| crystal | space group | functional | result |
|---|---|---|---|
| BaCaZnAs2 | Cmc21 | r2SCAN+rVV10 | single-axis rms displacement u_rms (Ba, 298 K) 0.108 Å; single-axis rms displacement u_rms (Ca, 298 K) 0.097 Å; single-axis rms displacement u_rms (Zn, 298 K) 0.107 Å; single-axis rms displacement u_rms (As, 298 K) 0.092 Å |
| ReO2F3 | P2_1/c | r2SCAN+rVV10 | single-axis rms displacement u_rms (Re, 298 K) 0.112 Å; single-axis rms displacement u_rms (O, 298 K) 0.145 Å; single-axis rms displacement u_rms (F, 298 K) 0.140 Å |
| BaRuTeO6 | P312 | DFT (r2SCAN) | single-axis rms displacement u_rms (Ba, 298 K) 0.096 Å; single-axis rms displacement u_rms (Ru, 298 K) 0.071 Å; single-axis rms displacement u_rms (Te, 298 K) 0.071 Å; single-axis rms displacement u_rms (O, 298 K) 0.096 Å |
| Gd2SCl4 | C2/c | DFT (r2SCAN) | single-axis rms displacement u_rms (Gd, 298 K) 0.098 Å; single-axis rms displacement u_rms (S, 298 K) 0.095 Å; single-axis rms displacement u_rms (Cl, 298 K) 0.124 Å |
| B2 SmTl | - | DFT (r2SCAN) | single-axis rms displacement u_rms (Sm, 298 K) 0.119 Å; single-axis rms displacement u_rms (Tl, 298 K) 0.132 Å |
| Cu2CrS4 | P-42m | r2SCAN+rVV10 | single-axis rms displacement u_rms (Cu, 298 K) 0.119 Å; single-axis rms displacement u_rms (Cr, 298 K) 0.090 Å; single-axis rms displacement u_rms (S, 298 K) 0.112 Å |
| NiGa5 | I4/mcm | DFT (r2SCAN) | single-axis rms displacement u_rms (Ni, 298 K) 0.084 Å; single-axis rms displacement u_rms (Ga, 298 K) 0.106 Å |
| Ba2Cu2SeSF2 | P4mm | DFT (r2SCAN) | single-axis rms displacement u_rms (Ba, 298 K) 0.095 Å; single-axis rms displacement u_rms (Cu, 298 K) 0.170 Å; single-axis rms displacement u_rms (Se, 298 K) 0.105 Å; single-axis rms displacement u_rms (S, 298 K) 0.112 Å; single-axis rms displacement u_rms (F, 298 K) 0.109 Å |
| Li-exchanged natrolite (Li2Al2Si3O10·2H2O) | - | DFT (r2SCAN) | single-axis rms displacement u_rms (Li, 298 K) 0.156 Å; single-axis rms displacement u_rms (Al, 298 K) 0.084 Å; single-axis rms displacement u_rms (H, 298 K) 0.215 Å; single-axis rms displacement u_rms (Si, 298 K) 0.083 Å; single-axis rms displacement u_rms (O, 298 K) 0.120 Å |
| VBr2 | P-3m1 | r2SCAN+U+rVV10 | single-axis rms displacement u_rms (V, 298 K) 0.108 Å; single-axis rms displacement u_rms (Br, 298 K) 0.112 Å |
| Sc2GeSe | R-3m | DFT (r2SCAN) | single-axis rms displacement u_rms (Sc, 298 K) 0.079 Å; single-axis rms displacement u_rms (Ge, 298 K) 0.073 Å; single-axis rms displacement u_rms (Se, 298 K) 0.076 Å |
| RbSrCl3 | Pnma | r2SCAN+rVV10 | single-axis rms displacement u_rms (Rb, 298 K) 0.199 Å; single-axis rms displacement u_rms (Sr, 298 K) 0.139 Å; single-axis rms displacement u_rms (Cl, 298 K) 0.198 Å |